{"formula": "orthorhombic RbB₂AsO₆", "sg": "No. 33", "case": "temperature: 300, mass of: As, mass: 31.0", "xc": "Boltzmann equation in r2SCAN, with As's mass set to 31", "mean lattice thermal conductivity at 300 K by the Boltzmann equation in r2SCAN, with one element's mass changed [W/(m K)]": 1.32, "lattice thermal conductivity in its best direction at 300 K by the Boltzmann equation in r2SCAN, with one element's mass changed [W/(m K)]": 2.29, "lattice thermal conductivity in its worst direction at 300 K by the Boltzmann equation in r2SCAN, with one element's mass changed [W/(m K)]": 0.31, "ratio of the best direction's lattice thermal conductivity to the worst's at 300 K by the Boltzmann equation in r2SCAN, with one element's mass changed": 7.44, "mean lattice thermal conductivity with one isotope of each element at 300 K by the Boltzmann equation in r2SCAN, with one element's mass changed [W/(m K)]": 1.37, "mean width of the phonons, as a share of their frequency, at 300 K by the Boltzmann equation in r2SCAN, with one element's mass changed [%]": 4.95}
{"formula": "GaAl(BO3)2", "sg": "R-3", "case": "temperature: 300, mass of: Ga, mass: 27.0", "xc": "Boltzmann equation in r2SCAN, with Ga's mass set to 27", "mean lattice thermal conductivity at 300 K by the Boltzmann equation in r2SCAN, with one element's mass changed [W/(m K)]": 33.79, "lattice thermal conductivity in its best direction at 300 K by the Boltzmann equation in r2SCAN, with one element's mass changed [W/(m K)]": 34.65, "lattice thermal conductivity in its worst direction at 300 K by the Boltzmann equation in r2SCAN, with one element's mass changed [W/(m K)]": 32.08, "ratio of the best direction's lattice thermal conductivity to the worst's at 300 K by the Boltzmann equation in r2SCAN, with one element's mass changed": 1.08, "mean lattice thermal conductivity with one isotope of each element at 300 K by the Boltzmann equation in r2SCAN, with one element's mass changed [W/(m K)]": 34.38, "mean width of the phonons, as a share of their frequency, at 300 K by the Boltzmann equation in r2SCAN, with one element's mass changed [%]": 0.66}
{"formula": "tetragonal AuInSiTe₄", "sg": "No. 82", "case": "temperature: 300, mass of: Au, mass: 107.9", "xc": "Boltzmann equation in r2SCAN, with Au's mass set to 107.9", "mean lattice thermal conductivity at 300 K by the Boltzmann equation in r2SCAN, with one element's mass changed [W/(m K)]": 1.28, "lattice thermal conductivity in its best direction at 300 K by the Boltzmann equation in r2SCAN, with one element's mass changed [W/(m K)]": 1.38, "lattice thermal conductivity in its worst direction at 300 K by the Boltzmann equation in r2SCAN, with one element's mass changed [W/(m K)]": 1.09, "ratio of the best direction's lattice thermal conductivity to the worst's at 300 K by the Boltzmann equation in r2SCAN, with one element's mass changed": 1.26, "mean lattice thermal conductivity with one isotope of each element at 300 K by the Boltzmann equation in r2SCAN, with one element's mass changed [W/(m K)]": 1.31, "mean width of the phonons, as a share of their frequency, at 300 K by the Boltzmann equation in r2SCAN, with one element's mass changed [%]": 3.15}
{"formula": "stannite-type Cu₂ZnSiTe₄", "case": "temperature: 300, mass of: Cu, mass: 107.9", "xc": "Boltzmann equation in r2SCAN, with Cu's mass set to 107.9", "mean lattice thermal conductivity at 300 K by the Boltzmann equation in r2SCAN, with one element's mass changed [W/(m K)]": 5.72, "lattice thermal conductivity in its best direction at 300 K by the Boltzmann equation in r2SCAN, with one element's mass changed [W/(m K)]": 6.21, "lattice thermal conductivity in its worst direction at 300 K by the Boltzmann equation in r2SCAN, with one element's mass changed [W/(m K)]": 4.75, "ratio of the best direction's lattice thermal conductivity to the worst's at 300 K by the Boltzmann equation in r2SCAN, with one element's mass changed": 1.31, "mean lattice thermal conductivity with one isotope of each element at 300 K by the Boltzmann equation in r2SCAN, with one element's mass changed [W/(m K)]": 5.82, "mean width of the phonons, as a share of their frequency, at 300 K by the Boltzmann equation in r2SCAN, with one element's mass changed [%]": 1.37}
{"formula": "tetragonal PtS", "sg": "No. 131", "case": "temperature: 300, mass of: S, mass: 20.0", "xc": "Boltzmann equation in r2SCAN, with S's mass set to 20", "mean lattice thermal conductivity at 300 K by the Boltzmann equation in r2SCAN, with one element's mass changed [W/(m K)]": 71.29, "lattice thermal conductivity in its best direction at 300 K by the Boltzmann equation in r2SCAN, with one element's mass changed [W/(m K)]": 72.41, "lattice thermal conductivity in its worst direction at 300 K by the Boltzmann equation in r2SCAN, with one element's mass changed [W/(m K)]": 69.05, "ratio of the best direction's lattice thermal conductivity to the worst's at 300 K by the Boltzmann equation in r2SCAN, with one element's mass changed": 1.05, "mean lattice thermal conductivity with one isotope of each element at 300 K by the Boltzmann equation in r2SCAN, with one element's mass changed [W/(m K)]": 74.06, "mean width of the phonons, as a share of their frequency, at 300 K by the Boltzmann equation in r2SCAN, with one element's mass changed [%]": 0.36}
{"formula": "rhombohedral Al₄GeSiAs₄", "sg": "No. 160", "case": "temperature: 300, mass of: Si, mass: 69.7", "xc": "Boltzmann equation in r2SCAN, with Si's mass set to 69.7", "mean lattice thermal conductivity at 300 K by the Boltzmann equation in r2SCAN, with one element's mass changed [W/(m K)]": 56.66, "lattice thermal conductivity in its best direction at 300 K by the Boltzmann equation in r2SCAN, with one element's mass changed [W/(m K)]": 63.24, "lattice thermal conductivity in its worst direction at 300 K by the Boltzmann equation in r2SCAN, with one element's mass changed [W/(m K)]": 43.51, "ratio of the best direction's lattice thermal conductivity to the worst's at 300 K by the Boltzmann equation in r2SCAN, with one element's mass changed": 1.45, "mean lattice thermal conductivity with one isotope of each element at 300 K by the Boltzmann equation in r2SCAN, with one element's mass changed [W/(m K)]": 58.56, "mean width of the phonons, as a share of their frequency, at 300 K by the Boltzmann equation in r2SCAN, with one element's mass changed [%]": 0.27}
{"formula": "zincblende ZnTe", "case": "temperature: 300, mass of: Zn, mass: 9.0", "xc": "Boltzmann equation in r2SCAN, with Zn's mass set to 9", "mean lattice thermal conductivity at 300 K by the Boltzmann equation in r2SCAN, with one element's mass changed [W/(m K)]": 35.73, "lattice thermal conductivity in its best direction at 300 K by the Boltzmann equation in r2SCAN, with one element's mass changed [W/(m K)]": 35.73, "lattice thermal conductivity in its worst direction at 300 K by the Boltzmann equation in r2SCAN, with one element's mass changed [W/(m K)]": 35.73, "ratio of the best direction's lattice thermal conductivity to the worst's at 300 K by the Boltzmann equation in r2SCAN, with one element's mass changed": 1.00, "mean lattice thermal conductivity with one isotope of each element at 300 K by the Boltzmann equation in r2SCAN, with one element's mass changed [W/(m K)]": 38.31, "mean width of the phonons, as a share of their frequency, at 300 K by the Boltzmann equation in r2SCAN, with one element's mass changed [%]": 1.30}
{"formula": "tetragonal TiGe₂O₆", "sg": "No. 136", "case": "temperature: 300, grain: 20, mass of: Ti, mass: 54.9", "xc": "Boltzmann equation in r2SCAN, with Ti's mass set to 54.9", "mean lattice thermal conductivity at 300 K by the Boltzmann equation in r2SCAN, with one element's mass changed [W/(m K)]": 17.47, "lattice thermal conductivity in its best direction at 300 K by the Boltzmann equation in r2SCAN, with one element's mass changed [W/(m K)]": 20.51, "lattice thermal conductivity in its worst direction at 300 K by the Boltzmann equation in r2SCAN, with one element's mass changed [W/(m K)]": 15.95, "ratio of the best direction's lattice thermal conductivity to the worst's at 300 K by the Boltzmann equation in r2SCAN, with one element's mass changed": 1.29, "mean lattice thermal conductivity with one isotope of each element at 300 K by the Boltzmann equation in r2SCAN, with one element's mass changed [W/(m K)]": 17.87, "mean width of the phonons, as a share of their frequency, at 300 K by the Boltzmann equation in r2SCAN, with one element's mass changed [%]": 1.67}
{"formula": "orthorhombic AgInTeSe", "sg": "No. 24", "case": "temperature: 300, mass of: Se, mass: 127.6", "xc": "Boltzmann equation in r2SCAN, with Se's mass set to 127.6", "mean lattice thermal conductivity at 300 K by the Boltzmann equation in r2SCAN, with one element's mass changed [W/(m K)]": 0.91, "lattice thermal conductivity in its best direction at 300 K by the Boltzmann equation in r2SCAN, with one element's mass changed [W/(m K)]": 0.93, "lattice thermal conductivity in its worst direction at 300 K by the Boltzmann equation in r2SCAN, with one element's mass changed [W/(m K)]": 0.88, "ratio of the best direction's lattice thermal conductivity to the worst's at 300 K by the Boltzmann equation in r2SCAN, with one element's mass changed": 1.06, "mean lattice thermal conductivity with one isotope of each element at 300 K by the Boltzmann equation in r2SCAN, with one element's mass changed [W/(m K)]": 0.91, "mean width of the phonons, as a share of their frequency, at 300 K by the Boltzmann equation in r2SCAN, with one element's mass changed [%]": 6.46}
{"formula": "rhombohedral ZnGa₄P₄S", "sg": "No. 160", "case": "temperature: 300, mass of: S, mass: 20.0", "xc": "Boltzmann equation in r2SCAN+rVV10, with S's mass set to 20", "mean lattice thermal conductivity at 300 K by the Boltzmann equation in r2SCAN, with one element's mass changed [W/(m K)]": 39.98, "lattice thermal conductivity in its best direction at 300 K by the Boltzmann equation in r2SCAN, with one element's mass changed [W/(m K)]": 42.90, "lattice thermal conductivity in its worst direction at 300 K by the Boltzmann equation in r2SCAN, with one element's mass changed [W/(m K)]": 34.12, "ratio of the best direction's lattice thermal conductivity to the worst's at 300 K by the Boltzmann equation in r2SCAN, with one element's mass changed": 1.26, "mean lattice thermal conductivity with one isotope of each element at 300 K by the Boltzmann equation in r2SCAN, with one element's mass changed [W/(m K)]": 43.45, "mean width of the phonons, as a share of their frequency, at 300 K by the Boltzmann equation in r2SCAN, with one element's mass changed [%]": 0.59}
{"formula": "cubic Ba₂CrOsO₆", "sg": "No. 225", "case": "temperature: 300, mass of: Ba, mass: 40.0", "xc": "Boltzmann equation in r2SCAN, with Ba's mass set to 40", "remark": "without scattering by spins", "mean lattice thermal conductivity at 300 K by the Boltzmann equation in r2SCAN, with one element's mass changed [W/(m K)]": 11.49, "lattice thermal conductivity in its best direction at 300 K by the Boltzmann equation in r2SCAN, with one element's mass changed [W/(m K)]": 11.49, "lattice thermal conductivity in its worst direction at 300 K by the Boltzmann equation in r2SCAN, with one element's mass changed [W/(m K)]": 11.49, "ratio of the best direction's lattice thermal conductivity to the worst's at 300 K by the Boltzmann equation in r2SCAN, with one element's mass changed": 1.00, "mean lattice thermal conductivity with one isotope of each element at 300 K by the Boltzmann equation in r2SCAN, with one element's mass changed [W/(m K)]": 11.60, "lattice thermal conductivity along a at 300 K by the Boltzmann equation in r2SCAN, with one element's mass changed [W/(m K)]": 11.49}
{"formula": "rhombohedral Be₅Te₄Se", "sg": "No. 160", "case": "temperature: 300, mass of: Be, mass: 5.0", "xc": "Boltzmann equation in r2SCAN+rVV10, with Be's mass set to 5", "mean lattice thermal conductivity at 300 K by the Boltzmann equation in r2SCAN, with one element's mass changed [W/(m K)]": 47.46, "lattice thermal conductivity in its best direction at 300 K by the Boltzmann equation in r2SCAN, with one element's mass changed [W/(m K)]": 52.69, "lattice thermal conductivity in its worst direction at 300 K by the Boltzmann equation in r2SCAN, with one element's mass changed [W/(m K)]": 36.99, "ratio of the best direction's lattice thermal conductivity to the worst's at 300 K by the Boltzmann equation in r2SCAN, with one element's mass changed": 1.42, "mean lattice thermal conductivity with one isotope of each element at 300 K by the Boltzmann equation in r2SCAN, with one element's mass changed [W/(m K)]": 66.68, "mean width of the phonons, as a share of their frequency, at 300 K by the Boltzmann equation in r2SCAN, with one element's mass changed [%]": 0.53}